## Al1 As1 Ga1 P1 (R3m, rhombohedral)
LDA results
remark: doubtful: the cell and its end members may not have kept one structure
enthalpy of mixing ΔH_mix from the R3m end members Al2PAs and Ga2PAs: 9.207 meV per atom